- Fe3MnSc2 in P63/mmc, #194: r2SCAN density of states at the Fermi energy 0.78 per eV per atom
- PdCa2SrBa in P4/mmm, #123: r2SCAN main component Vzz of the EFG tensor at Pd 3.44 ×10²¹ V/m², (Vxx − Vyy)/Vzz at the Pd site 0.00, magnitude of CQ(Pd) 55.0 MHz, highest ν_NQR(Pd) 16.5 MHz